Simulation summary

[TASK] oxygen vacancy near the a-Al2O3/a-SiO2 interface, 3.1 Å deep in the a-SiO2 layer measured from interface 1, bonded to 2 Si (remark: one site in one model; shallow levels aren't counted; includes a wider rearrangement of the stack): most stable defect charge state with the Fermi energy at the amorphous Al2O3 valence-band edge = 2 e, equilibrium charge state at EF = EC in a-Al2O3 = 0.00 e